Calculated properties

Within r²SCAN, the (0001) surface of BaZn(CO3)F2 (P63/m) (ending in F over Ba, from the bulk band edges) is found to have a conduction band minimum below the vacuum level of 0.30 eV.